First-principles data

* Rh substituting for one Si atom at a depth of 2.8 Å in Si/Ti-terminated C54-TiSi<sub>2</sub>(131), indexed with a < b < c: rev-vdW-DF2 (remark: this method missed its lab check on pure metals) E<sub>f</sub>(Rh_Si) with respect to solid Rh and Si 0.41 eV, energy change on moving the impurity to this site from an equivalent site 4.6 Å below the surface -0.57 eV